Computed values

According to DFT-PBEsol, a magnesium-for-tantalum substitution (MgTa) in β-TaNO (1 in every 8 substituted) has a net spin magnetic moment per cell of 0.999 μB and a largest atomic spin magnetic moment of 0.229 μB.